Simulation summary

r²SCAN+rVV10 run on trigonal Li2SnI6 (space group P-31m) finished: bulk modulus = 13 GPa
r2SCAN meta-GGA run on AlSn7O16 (space group Immm), (010) surface finished: work function = 7.57 eV
HSE06 hybrid DFT run on Ba2SnTe5 (space group Pnma) finished: theoretical least direct gap = 0.20 eV
RPBE run on tetragonal YNi2As2 (space group P4/nmm), (112) surface plane finished: adsorption energy of H by RPBE = -0.53 eV, adsorption energy of Cl by RPBE = -1.54 eV, adsorption energy of H less that of Cl by RPBE = 1.02 eV
r²SCAN+rVV10 run on TiSn2O4 (space group P42/mbc), (110) surface finished: semilocal electron affinity = 3.47 eV, semilocal ionisation energy = 4.68 eV
r2SCAN meta-GGA run on Pr2HgSi2 (space group P4/mbm) finished: volume = 24.1 Å³ per atom
r²SCAN, with faces that a learned potential relaxed and DFT didn't run on GdVO4 (space group I41/a) finished: formation energy of a 5 nm particle, from slabs that a learned potential relaxed and DFT didn't = -3.120 eV per atom
r²SCAN+rVV10 run on hexagonal Y5Ge3C (space group P63/mcm), (11-22) surface plane finished: surface energy = 1.33 J/m²
optB86b-vdW run on PdAu2Te6 (space group P-31m) finished: volume = 25.7 Å³ per atom
HSE06 hybrid DFT run on Ti2ON2 (space group P1) finished: volume = 10.4 Å³ per atom
HSEsol run on defect chalcopyrite CdGa2Se4 (space group I-4) finished: net moment = 0.00 μB per atom
r2SCAN meta-GGA run on anti-Ruddlesden-Popper Na4OI2, (001) surface plane finished: surface energy = 0.11 J/m²